First-principles data

[r2SCAN meta-GGA] AlB2-type YB2 (space group P6/mmm), dilute Pa solute: heat of solution of protactinium on the yttrium sublattice = 0.13 eV, ΔH_sol(Pa on Y site) at saturation = 0.39 eV, volume change per Pa atom substituting for Y = 0.3 Å^3, Pa_Y–vacancy binding energy = -0.06 eV